Computed values

TeSe$_{2}$ in C2, -1% uniaxial strain along [010]
functional: HSE06+D3
distance from Se to its farthest first-shell neighbor: 2.565 Å
mean lateral strain ε$_{lat}$: 0.252 %